Calculated properties

r2SCAN gives an O atom (bonded to 1 In, 1 Ga and 1 Zn; to 1 In, 1 Ga and 2 Zn without the defect; 2.55 Å from the defect) at an O vacancy (charge 0; the missing O was bonded to 2 In and 1 Ga; nearest metals In at 1.5 Å, In at 2.0 Å, Ga at 2.9 Å, Ga at 3.2 Å and In at 3.2 Å) in a-InGaZnO4 (low density, 5.53 g/cc) (remark: such values missed their lab check; a learned potential made the glass) an electric quadrupole coupling constant C_Q of the O-17 nucleus of 4.96 MHz and a ηQ of 0.77.